Simulation summary

With RPA+ on r2SCAN's orbitals, we obtain for F<sub>i</sub> migration in rhombohedral LiTaO<sub>3</sub> (singly negative) (remark: this method missed its lab check) a ΔE<sub>m</sub> for three-dimensional migration of 0.60 eV. With HSE06 on a learned potential's paths, we obtain for La<sub>i</sub> migration in La<sub>3</sub>YO<sub>6</sub> (space group No. 148) (ion charge: 3, path: the easiest) an activation barrier for hopping of 1.36 eV. With RPA+ on HSE06's orbitals, we obtain for S<sub>i</sub> migration in zinc-blende GaP (net charge 0) a ΔE<sub>m</sub> for three-dimensional migration of 0.96 eV. Calculations on Br<sub>i</sub> migration in β-Si<sub>3</sub>N<sub>4</sub> (singly positive) with HSE06 hybrid DFT (remark: this method missed its lab check) yield a barrier height for migration in the [0 0 1] direction of 0.40 eV. Calculations on Ar migration by the interstitial mechanism in TiO2 (anatase, charge 0) with HSE06 hybrid DFT (remark: this method missed its lab check) yield a ΔE<sub>m</sub> for three-dimensional migration of 0.52 eV. With r2SCAN meta-GGA, we obtain for Na<sub>i</sub> migration in ordered ferroelectric Hf<sub>0.5</sub>Zr<sub>0.5</sub>O<sub>2</sub> (singly positive) (remark: this method missed its lab check) a barrier height for migration in the [1 0 0] direction of 2.11 eV. With RPA+ on r2SCAN's orbitals, we obtain for B<sub>i</sub> migration in orthorhombic Si<sub>2</sub>N<sub>2</sub>O (triply positive) (remark: this method missed its lab check) a barrier height for migration in the [0 0 1] direction of 1.53 eV. Calculations on O<sub>i</sub> migration in wurtzite AlN (doubly negative) with r2SCAN meta-GGA (remark: this method missed its lab check) yield a ΔE<sub>m</sub> for migration in the (0 0 1) plane of 1.18 eV. With RPA+ on HSE06's orbitals, we obtain for Ni migration by the interstitial mechanism in HfSiO4 (zircon-type, charge +2, unpaired electrons: 2) (remark: this method missed its lab check) a barrier height for migration in the [0 0 1] direction of 0.79 eV. With HSE06 hybrid DFT, we obtain for Zn<sub>i</sub> migration in zinc-blende GaAs (doubly positive) a ΔE<sub>m</sub> for three-dimensional migration of 0.47 eV. With HSE06 on a learned potential's paths, we obtain for Zn<sub>i</sub> migration in Zn<sub>2</sub>Ti<sub>3</sub>O<sub>8</sub> (space group No. 212) (ion charge: 2, path: the easiest) an activation barrier for hopping of 2.06 eV. Calculations on O<sub>i</sub> migration in zinc-blende CdTe (space group No. 216) (net charge 0) with HSE06 hybrid DFT yield a ΔE<sub>m</sub> for 3D migration of 1.06 eV. With r2SCAN meta-GGA, we obtain for In<sub>i</sub> migration in α-quartz GeO<sub>2</sub> (triply positive) (remark: this method missed its lab check) a barrier height for migration in the [0 0 1] direction of 0.43 eV. Calculations on v<sub>Zn</sub> migration in ordered ZnSe<sub>0.875</sub>S<sub>0.125</sub> (space group No. 216) (ion charge: 2, path: the easiest) with r2SCAN on a learned potential's paths yield an activation barrier for hopping of 1.16 eV. Calculations on calcium-vacancy-assisted migration of calcium-site indium in fluorite-type CaF<sub>2</sub> (space group No. 225) (singly negative) with HSE06 hybrid DFT yield a ΔE<sub>m</sub> for 3D migration of 2.28 eV and an energy of the highest saddle point for an impurity jump of 2.28 eV. Calculations on Mg<sub>i</sub> migration in wurtzite ZnO (space group No. 186) (doubly positive) with HSE06 hybrid DFT yield a ΔE<sub>m</sub> for migration in the (0 0 1) plane of 0.97 eV.